reaction Hf(NH2)Cp2Cl* → Hf(NH2)Cp2* + Cl* on Hf/N-terminated HfN(100) by optB88-vdW//rev-vdW-DF2 (remark: this method puts whole depositions too far uphill) => ΔE<sub>r</sub> (each adsorbed species calculated separately) 0.08 eV
OH on clean tetragonal SrTiO<sub>3</sub>(001) with an outermost TiO<sub>2</sub> layer, coverage 0.83 per nm², intact by HSE06-D3//r2SCAN+rVV10 (remark: not checked against measurements; the program warned about an electronic state; a self-trapped state could be lower; the gap nearly closes, so it's sensitive to the cell and method; the real surface's reconstruction is left out) => adsorption energy E<sub>ads</sub> (negative = exothermic) -1.33 eV
a-InGaZnO (In:Ga:Zn = 2:1:3), 12 Ga atoms, defect-free, quenched sample 7 by r2SCAN with semicore states (remark: such values missed their lab check; a learned potential made the glass) => site-averaged absolute value of C_Q for ⁷¹Ga (all Ga sites) 17.4 MHz, mean abs(C_Q) of ⁷¹Ga (11 sites, Ga–O CN = 4) 17.0 MHz
a-Zr<sub>2</sub>Al<sub>2</sub>O<sub>7</sub>, one Ne atom, at one cell's bottleneck, in a ring of 4 Al, 1 Zr and 5 O atoms, centred 0.91 Å from the nearest atom of the undisturbed glass, closest contact Ne to O 2.24 Å by PBE0-D3(BJ) on r2SCAN+rVV10 geometries (remark: not checked against measurements; a learned potential made the glass; bonds of the glass change) => permeation activation energy E<sub>P</sub> (maximum along the most favorable pathway through the glass, measured from the free gas) 3.30 eV, diffusion barrier (highest point on the lowest-barrier path through the glass, relative to the lowest-energy site) 3.02 eV
orthorhombic (Pca2_1) Hf<sub>0.5</sub>Zr<sub>0.5</sub>O<sub>2</sub>(001) ferroelectric capacitor with W(110) electrodes at zero bias, 8 cation planes thick, ordered alloy, bcc W strained to fit the film, abrupt single-domain model, polarization counted from cubic fluorite, polarized from bottom to top, with one added O atom between cation planes 5 and 6 from the bottom, one per 79 Å², neutral cell, planes counted from the interface that the polarization points away from by r2SCAN+rVV10 (remark: not checked against measurements) => Fermi-level density of states of cation layer 1 0.097 per eV per cation, Fermi-level density of states of cation layer 2 0.0046 per eV per cation, Fermi-level density of states of cation layer 3 0.00023 per eV per cation, Fermi-level density of states of cation layer 4 1.8e-05 per eV per cation, Fermi-level density of states of cation layer 5 5.2e-05 per eV per cation, Fermi-level density of states of cation layer 6 0.00066 per eV per cation
Ti substituted for Mo at the coincidence heterointerface between (110)-oriented tetragonal MoSi<sub>2</sub> and (0001)-oriented β-Si<sub>3</sub>N<sub>4</sub>, one solute atom per 0.53 nm², matched at 3:1 surface cells, rotated by 29.9°, Si3N4 strained by 3.1% and 2.8% by r²SCAN (remark: not checked against measurements; an idealized interface, with no sites tried inside the Si3N4; the fracture surfaces are metastable) => free-surface segregation energy (substitutional, bulk MoSi<sub>2</sub> reference, solute on the MoSi<sub>2</sub> fracture face, negative = binding) -0.81 eV
layered hexagonal phase of AlN containing strontium at 4.17% and zirconium at 4.17% of the cation sites, constrained to stay flat, stress-free, one quasi-random Al44Sr2Zr2N48 cell by r2SCAN+rVV10 => mean atomic charge of Al from Bader analysis 2.52 e, mean atomic charge of Sr from Bader analysis 1.35 e, mean atomic charge of Zr from Bader analysis 2.33 e, mean atomic charge of N from Bader analysis -2.46 e
normal spinel MgAl<sub>2</sub>O<sub>4</sub>, point defect Si<sub>i</sub> by r2SCAN with HSE06 band edges (remark: a lower state may be missing; the guest may have taken a host atom's site; an unsure finite-size correction; the host's gap may be too narrow) => (4+/2+) charge transition level above the VBM 4.53 eV, (4+/2+) charge transition level below the CBM 2.65 eV
zinc-blende ZnS, point defect H<sub>i</sub>, net spin 1 μB at charge 0 and 0 μB at charge -1 by HISS (remark: one charge is never the lowest (negative U); such values missed their lab check) => structural relaxation energy of the q = 0 state from the atomic positions of the q = -1 state 1.09 eV, Huang–Rhys factor S for relaxation in charge state 0 from the geometry of charge state -1 61, effective vibrational quantum ħΩ at charge 0 along the generalized coordinate Q between charge states 0 and -1 17 meV, structural relaxation energy of the q = -1 state from the atomic positions of the q = 0 state 1.08 eV, Huang–Rhys factor S for relaxation in charge state -1 from the geometry of charge state 0 52, effective vibrational quantum ħΩ at charge -1 along the generalized coordinate Q between charge states 0 and -1 20 meV
single ruthenium adatom on nickel (111) subjected to 1.5% in-plane biaxial compression by r2SCAN+rVV10 (remark: not checked against measurements) => lowest hopping diffusion barrier 0.066 eV
non-crystalline Si<sub>3</sub>N<sub>4</sub> with areal densities of 4.3 fluorine atoms/nm² and 4.3 NH groups/nm², etch step (*N)2(*NH)SiF + COF2(g) → (*N)2SiF2 + *NH(COF) (COF2 breaking the Si-N back bond (to *NH)), at the Si that starts bonded to F at 1.59, N at 1.69, N at 1.80 and N at 1.84 Å, whose 1.69 Å bond breaks, 1.16 nm² cell by r2SCAN+rVV10 (remark: one patch of a glass that a learned potential made; one site of one small amorphous model; the surface is metastable, as it has a lower form) => energy of the highest occupied state of the initial slab, referenced to vacuum -6.24 eV, E<sub>LUMO</sub> − E<sub>vac</sub> of the slab before reaction -2.20 eV
HCOOH adsorbed on Mo(110) precovered with 6.2 O per nm², 1.12 nm² cell by rev-vdW-DF2 => Δφ on adsorption -0.23 eV
substitutional carbon defect (C_Si) near the SiO<sub>2</sub>-on-SiC interface (4H polytype, (1-100) plane), 2.1 Å into the 4H-SiC from interface 2, at a site bonded to 4 C, Fermi level at the VBM of 4H-SiC, against graphite and Si by r²SCAN (remark: one site in one model; not checked against measurements) => ΔE<sub>f</sub>, charge state 0 3.52 eV
pristine Ir(111), band of the antisymmetric deformation of CH3 bonded to Al (2 modes per cell) at the reacting site before the step Cl* + AlMe2* → AlMe2Cl (earlier: AlMe2Cl monomer dissociates at its bond to Cl), 1.0 nm² cell by r2SCAN+rVV10 (remark: such values missed their lab check in r2SCAN+rVV10) => harmonic freq. (intensity-weighted avg.) 1427 1/cm, harmonic freq. (deuterated, H → D) 1033 1/cm
amorphous Si<sub>44</sub>O<sub>66</sub> (SiOₓ, x = 1.5), one Ar atom, at one cell's lowest site, centred 3.01 Å from the nearest atom of the undisturbed glass, closest contact Ar to O 3.06 Å by r2SCAN+rVV10 (remark: not checked against measurements; the glass is a bond-switching model) => binding energy of the dissolved species in the host (free gas as zero, negative if bound) -0.26 eV, zero-point energy correction to the solution energy 0.01 eV
clean (110)-oriented RuAl surface, C atom (bonded to H and 2 C) of intact adsorbed NiCp2, coverage 1.00 per nm² by PBEsol ΔSCF on r2SCAN+rVV10 geometries (remark: its lab check passed, but had no case like this; partly dissociated, with a bond stretched by over 18%) => C 1s BE (vs. E<sub>F</sub>, one-point calibration to experiment) 283.64 eV
the gas-phase reaction Rh(Me-amd)(C2H4)2 + H2 → RhH(C2H4)2 + HMe-amd, Me-amd: N,N'-dimethylacetamidinato by transition-state theory on ωB97M(2)//PBE0-D3(BJ) (remark: not checked against measurements; the saddle lies below the separated products; oxidative addition wasn't searched) => log10 of the pseudo-first-order rate constant in s⁻¹ at 100 Pa of co-reactant and 400 °C -2.7
N-adsorbed Al(100) (θ = 18.9 N/nm², initially adsorbate-free surface), reaction 1/2 N2(g) → N(surface), 1.27 nm² cell by rev-vdW-DF2//r2SCAN+rVV10 (remark: r2SCAN+rVV10 missed its lab check; a rebuilt layer, which a real surface needn't reach) => mean ΔE<sub>rxn</sub> from zero up to this coverage -2.31 eV, incremental reaction energy, averaged from 12.6 per nm² up to this coverage -2.55 eV
clean Ge(100)-p(2×2) with buckled dimers, C atom (bonded to 3 H and N; one of 8 alike) of intact adsorbed Ti(NMe2)4, coverage 0.78 per nm² by r2SCAN+rVV10 => shortest C–H bond length 1.09 angstrom, longest C-H bond distance 1.10 angstrom, d(C–N) 1.45 angstrom, vertical distance above the highest heavy atom of the adsorbate-free surface 2.8 angstrom
unsupported 5-cation-layer ZrO<sub>2</sub> (111) slab cleaved from the cubic Fm-3m phase, with 2 × (O replaced by 2 F) on each face per 45 Å² cell by r2SCAN+rVV10 (remark: not checked against measurements; the film left that phase as it relaxed, and what it became depends on the search) => surface excess stress per side of the slab, parallel to the 7.18 Å cell axis (negative if compressive) 1.86 N/m, surface excess stress per side of the slab, at right angles to the 7.18 Å cell axis (negative if compressive) 1.86 N/m, absolute in-plane excess shear stress per surface parallel to the 7.18 Å cell edge 0.00 N/m
amorphous In-Ga-Zn oxide (In:Ga:Zn = 3:1:2), O atom (bonded to 1 In, 1 Ga and 2 Zn; 3.71 Å from the defect) at interstitial H (charge -1; as a hydroxyl; nearest metals Ga at 2.4 Å, Ga at 2.5 Å, In at 2.6 Å, In at 2.7 Å and Zn at 3.2 Å) by r²SCAN (remark: such values missed their lab check; a learned potential made the glass; it may ionize in a larger cell; metals trap two of the electrons, and in HSE06 such forms are almost never as stable as charge +1) => NQCC C_Q for ¹⁷O -2.10 MHz, EFG asymmetry parameter η 0.22
OH-terminated β-Ga<sub>2</sub>O<sub>3</sub>(010) with 5.8 terminal and 5.8 bridging hydroxyls per nm², surface O atom (bonded to H and Ga, and to Si of the adsorbate; donating an H bond to Cl; 0.2 Å below the adsorbate-free surface's top heavy atom) beside reacted SiMe3Cl (split into C3H9Si (on O) and Cl (on Ga)), coverage 0.73 per nm² by HSE06 ΔSCF on r2SCAN+rVV10 geometries (remark: its lab check passed, but had no case like this; other products may be lower) => BE(O 1s) relative to E<sub>vac</sub> of the surface prior to adsorption (single-line experimental calibration) 538.20 eV, XPS chemical shift of O 1s from the substrate component 2.45 eV
amorphous In<sub>2</sub>O<sub>3</sub>, In atom (bonded to 6 O; 2.84 Å from the defect) at interstitial H (charge -1; as H on metal; nearest metals In at 1.9 Å, In at 2.0 Å, In at 2.8 Å, In at 3.3 Å and In at 3.6 Å) by LAK on r2SCAN geometries (remark: such values missed their lab check, which had only other elements; a learned potential made the glass; usually not the lowest form at this charge) => ¹¹⁵In C_Q -257 MHz
(110) face of GaSb with no preadsorbed species, etch step Cl2(g) → Cl (on 1 Ga) + Cl (on 1 Sb) (Cl2 breaking its Cl-Cl bond), 1.58 nm² cell by r2SCAN+rVV10 (remark: its k-points omit Γ, so the gap may be too wide) => energy of the highest occupied state of the initial slab, referenced to vacuum -5.12 eV, E<sub>LUMO</sub> − E<sub>vac</sub> of the slab before reaction -3.79 eV